Computed values

Calculations on the reaction Ru(chd)(CO)3 → Ru(chd)(CO)2* + CO (Ru(chd)(CO)3 = tricarbonyl(1,3-cyclohexadiene)ruthenium) at a full inhibitor layer of bis(dimethylamino)dimethylsilane (bound by SiMe2(NMe2)2 + H* → SiC4H12N* + C2H7N; 2.1 per nm²), less one molecule per cell, on amorphous SiO2 with 4.1×10¹⁴ OH/cm² (A = 1.45 nm² per cell) with r2SCAN+rVV10 (remark: one patch of a glass that a learned potential made; the reference layer relaxed to a lower form; the slab has a lower form) yield a net Bader charge of the reacting O atom at the TS of -1.67 e, a net Bader charge of the reacting Ru atom at the TS of 0.78 e and a net Bader charge of the reacting C atom at the TS of 1.19 e.

With r2SCAN+rVV10, we obtain for the reaction O-[C3H9Si]* + HfCl4 → O-HfCl3* + [C3H9Si]Cl at a full inhibitor layer of (dimethylamino)trimethylsilane (bound by SiMe3(NMe2) + H* → SiC3H9* + C2H7N; 2.5 per nm²) on amorphous HfO2 with 6.7 OH per nm² (1.19 nm² cell) (remark: one patch of a glass that a learned potential made) a net Bader charge of the reacting O atom at the TS of -1.34 e, a net Bader charge of the reacting Si atom at the TS of 2.83 e, a net Bader charge of the reacting Hf atom at the TS of 2.58 e and a net Bader charge of the reacting Cl atom at the TS of -0.69 e.